| Crystal | Space group | System | Method | Remark | Result |
|---|---|---|---|---|---|
| MgZnSe2 | P-4m2 | C on Zn's site, an ordered alloy | DD-RSH-CAM | - | emission width at 300 K (hole capture at charge 0) 0.52 eV |
| zirconium silicate | I4₁/amd, No. 141 | Si-site Cu (CuSi) | DD-RSH-CAM | this method missed its lab check on levels | emission width at 300 K (electron capture at charge -1) 0.85 eV |
| CdI2-type hafnium disulfide | - | Hf-site Ni (NiHf) | DD-RSH-CAM | a charge may not be stable; this method missed its lab check on levels | emission width at 300 K (electron capture at charge -1) 0.35 eV |
| wurtzite GaN | P63mc | B on Ga's site | HSE | - | emission width at 300 K (electron capture at charge +1) 0.66 eV |
| CuAu-ordered GaAlAs2 | P-4m2 | Rh on Al's site, an ordered alloy | DD-RSH-CAM | - | emission width at 300 K (electron capture at charge 0) 0.23 eV |
| Zn₃MgSe₄ | P4̄3m, No. 215 | Mg-site Ti (TiMg), chemically ordered alloy | DD-RSH-CAM | this method missed its lab check on levels | emission width at 300 K (hole capture at charge 0) 0.35 eV |
| luzonite Ga3AlAs4 | P-43m | C on Ga's site, an ordered alloy | HSE | a charge may not be stable; this method missed its lab check on levels | emission width at 300 K (hole capture at charge 0) 0.22 eV |
| InAl3P4 | P-43m | Mo on In's site, an ordered alloy | HSE | - | emission width at 300 K (hole capture at charge 0) 0.28 eV |
| Ge4Se3S | P-1 | Rh on Ge's site, an ordered alloy, on the 2i site with 1 S + 2 Se neighbours at a mean 2.53 Å | HSE | a lower state may be missing; a charge may not be stable | emission width at 300 K (hole capture at charge -1) 0.34 eV |
| CdMg₃Te₄ | P4̄3m, No. 215 | Mg-site Ge (GeMg), chemically ordered alloy | DD-RSH-CAM | - | emission width at 300 K (electron capture at charge +1) 0.33 eV |
| ScAl7N8 | Cm | Cd on Sc's site, an ordered alloy | HSE | not checked against measurements | emission width at 300 K (electron capture at charge 0) 0.53 eV |
| magnesium aluminate spinel | - | Mg-site Sr (SrMg) | DD-RSH-CAM | a charge may not be stable | emission width at 300 K (electron capture at charge +1) 0.89 eV |